First-principles data

HfZrO4 in Pc, interstitial N, net spin 0 μB at charge +3 and 1 μB at charge +2, in a metastable form at charge +2 by HSE06 + one-dimensional multiphonon theory (remark: the carrier changes its orbital on the way; one vibration describes it poorly; the host also self-traps holes; such values missed their lab check badly, and real capture can be far faster) => direct multiphonon capture cross-section at 300 K (hole capture at charge +2) 7.4e-20 cm², direct multiphonon capture cross-section at 150 K (hole capture at charge +2) 3.4e-21 cm², direct multiphonon capture cross-section at 450 K (hole capture at charge +2) 3.6e-19 cm², direct multiphonon capture coefficient at 300 K (hole capture at charge +2) 5.5e-13 cm³/s, activation energy of the capture cross-section near 300 K (hole capture at charge +2) 0.11 eV
monoclinic HfO2 in P21/c, Sc on Hf's site next to interstitial Cu, net spin 0 μB at charge 0 and 1 μB at charge -1, in a metastable form at charge 0 by r2SCAN + one-dimensional multiphonon theory with HSE06 coupling (remark: one charge is never the lowest (negative U); from an extrapolated curve; such values missed their lab check badly, and real capture can be far faster) => direct multiphonon capture cross-section at 300 K (electron capture at charge 0) 3.6e-16 cm²
β-Si3N4 in P63/m, C on N's site next to interstitial H, on the N site with 3 Si neighbours at a mean 1.74 Å, net spin 1 μB at charge -1 and 0 μB at charge -2, in a metastable form at charge -2 by HSE06 + one-dimensional multiphonon theory (remark: one charge is never the lowest (negative U); the pair isn't bound at some charges; such values missed their lab check badly, and real capture can be far faster) => direct multiphonon capture cross-section at 300 K (electron capture at charge -1) 1.6e-21 cm², direct multiphonon capture cross-section at 150 K (electron capture at charge -1) 5.5e-24 cm², direct multiphonon capture cross-section at 450 K (electron capture at charge -1) 3.1e-20 cm², direct multiphonon capture coefficient at 300 K (electron capture at charge -1) 2.3e-14 cm³/s, activation energy of the capture cross-section near 300 K (electron capture at charge -1) 0.21 eV
rutile TiO2 in P42/mnm, no. 136, substitutional Al impurity at the Ti site, overall spin moment 1 μB when the defect charge is 0, 0 μB when it is -1 by HISS + one-dimensional multiphonon theory with HSE06 coupling (remark: depends on the cell's size; other routes probably dominate; such values missed their lab check badly, and real capture can be far faster) => direct multiphonon capture cross-section at 300 K (electron capture at charge 0) 1.3e-24 cm²
monoclinic ZrO2, substitutional Mn impurity at the Zr site, overall spin moment 4 μB when the defect charge is -1, 5 μB when it is -2 by HISS + one-dimensional multiphonon theory with HSE06 coupling (remark: such values missed their lab check badly, and real capture can be far faster) => direct multiphonon capture cross-section at 300 K (electron capture at charge -1) 4.6e-20 cm²
4H-SiC, substitutional Mg impurity at the Si site neighboring a Si antisite on the C site, C(k) and Si(k) sites, spin moment 2 μB in the +2 charge state and 1 μB in the +1 charge state, with the +1 state in a metastable geometry by HSE06 + one-dimensional multiphonon theory (remark: one charge is never the lowest (negative U); it has rearranged away from the named sites; from an extrapolated curve; other routes probably dominate; such values missed their lab check badly, and real capture can be far faster) => direct multiphonon capture cross-section at 300 K (electron capture at charge +2) 3.7e-19 cm², direct multiphonon capture cross-section at 150 K (electron capture at charge +2) 4e-19 cm², direct multiphonon capture cross-section at 450 K (electron capture at charge +2) 5.6e-19 cm², direct multiphonon capture coefficient at 300 K (electron capture at charge +2) 7.3e-12 cm³/s, activation energy of the capture cross-section near 300 K (electron capture at charge +2) 0.01 eV
InGaZnO4 in P2/m, Si on Ga's site next to a vacancy of In, with its cations ordered, on the In site with 6 O neighbours at a mean 2.19 Å, net spin 1 μB at charge +1 and 2 μB at charge 0, in a metastable form at charge +1 and 0 by HSE06 + one-dimensional multiphonon theory (remark: the same atoms are lower as another defect; may be a broken-symmetry spin state; one charge is never the lowest (negative U); depends on the cell's size; from an extrapolated curve; such values missed their lab check badly, and real capture can be far faster) => direct multiphonon capture cross-section at 300 K (hole capture at charge 0) 1e-16 cm², direct multiphonon capture cross-section at 150 K (hole capture at charge 0) 1.5e-17 cm², direct multiphonon capture cross-section at 450 K (hole capture at charge 0) 2.5e-16 cm², direct multiphonon capture coefficient at 300 K (hole capture at charge 0) 8.4e-10 cm³/s, activation energy of the capture cross-section near 300 K (hole capture at charge 0) 0.06 eV
zinc-blende GaAs in F-43m, Te on As's site next to a vacancy of Ga, net spin 2 μB at charge 0 and 1 μB at charge -1 by HSE06 + one-dimensional multiphonon theory (remark: from an extrapolated curve; such values missed their lab check badly, and real capture can be far faster) => direct multiphonon capture cross-section at 300 K (hole capture at charge -1) 6.8e-14 cm², direct multiphonon capture cross-section at 150 K (hole capture at charge -1) 3.2e-14 cm², direct multiphonon capture cross-section at 450 K (hole capture at charge -1) 8.5e-14 cm², direct multiphonon capture coefficient at 300 K (hole capture at charge -1) 1e-06 cm³/s, activation energy of the capture cross-section near 300 K (hole capture at charge -1) 0.02 eV
GaN, substitutional As impurity at the N site neighboring a substitutional B impurity at the Ga site, overall spin moment 1 μB when the defect charge is +1, 0 μB when it is 0 by r2SCAN + one-dimensional multiphonon theory with HSE06 coupling (remark: other routes probably dominate; such values missed their lab check badly, and real capture can be far faster) => direct multiphonon capture cross-section at 300 K (electron capture at charge +1) 4e-23 cm²
rhombohedral perovskite LaAlO3, La vacancy, overall spin moment 5 μB when the defect charge is +2, 4 μB when it is +1 by HSE06 + one-dimensional multiphonon theory (remark: a real capture probably passes through an excited state; from an extrapolated curve; such values missed their lab check badly, and real capture can be far faster) => direct multiphonon capture cross-section at 300 K (hole capture at charge +1) 3.8e-19 cm², direct multiphonon capture cross-section at 150 K (hole capture at charge +1) 6.7e-21 cm², direct multiphonon capture cross-section at 450 K (hole capture at charge +1) 2.3e-18 cm², direct multiphonon capture coefficient at 300 K (hole capture at charge +1) 2.7e-12 cm³/s, activation energy of the capture cross-section near 300 K (hole capture at charge +1) 0.13 eV
Ge, substitutional Tc dopant, overall spin moment 1 μB when the defect charge is 0, 0 μB when it is -1 by HSE06 + one-dimensional multiphonon theory (remark: other routes probably dominate; such values missed their lab check badly, and real capture can be far faster) => direct multiphonon capture cross-section at 300 K (hole capture at charge -1) 4.3e-20 cm², direct multiphonon capture cross-section at 150 K (hole capture at charge -1) 8.1e-20 cm², direct multiphonon capture cross-section at 450 K (hole capture at charge -1) 2.9e-20 cm², direct multiphonon capture coefficient at 300 K (hole capture at charge -1) 8.2e-13 cm³/s, activation energy of the capture cross-section near 300 K (hole capture at charge -1) -0.03 eV
c-BN, substitutional Cu impurity at the B site, overall spin moment 1 μB when the defect charge is -1, 0 μB when it is -2 by r2SCAN + one-dimensional multiphonon theory with HSE06 coupling (remark: other routes probably dominate; such values missed their lab check badly, and real capture can be far faster) => direct multiphonon capture cross-section at 300 K (electron capture at charge -1) 5.8e-23 cm²
bixbyite In2O3 in Ia-3, Se on O's site, net spin 1 μB at charge +3 and 0 μB at charge +2, in a metastable form at charge +3 by r2SCAN + one-dimensional multiphonon theory with HSE06 coupling (remark: it has rearranged away from the named sites; one charge is never the lowest (negative U); one charge would lose its carrier to a band; other routes probably dominate; such values missed their lab check badly, and real capture can be far faster) => direct multiphonon capture cross-section at 300 K (electron capture at charge +3) 6.7e-23 cm²
C in Fd-3m, Mg on C's site next to interstitial H, net spin 2 μB at charge +1 and 1 μB at charge 0 by DD-r2SCAN + one-dimensional multiphonon theory with HSE06 coupling (remark: from an extrapolated curve; such values missed their lab check badly, and real capture can be far faster) => direct multiphonon capture cross-section at 300 K (hole capture at charge 0) 4.7e-23 cm²
cubic Y2O3 in Ia-3, Ge on Y's site, on the Y site with 6 O neighbours at a mean 2.28 Å, net spin 0 μB at charge -1 and 1 μB at charge -2, in a metastable form at charge -1 by HISS + one-dimensional multiphonon theory with HSE06 coupling (remark: one vibration describes it poorly; such values missed their lab check badly, and real capture can be far faster) => direct multiphonon capture cross-section at 300 K (electron capture at charge -1) 3.1e-19 cm²
AlN, substitutional C impurity at the Al site, overall spin moment 0 μB when the defect charge is +1, 1 μB when it is 0 by r2SCAN + one-dimensional multiphonon theory with HSE06 coupling (remark: one vibration describes it poorly; the carrier changes its orbital on the way; from an extrapolated curve; near or past the s-wave limit, so it only shows fast capture; such values missed their lab check badly, and real capture can be far faster) => direct multiphonon capture cross-section at 300 K (electron capture at charge +1) 2e-13 cm²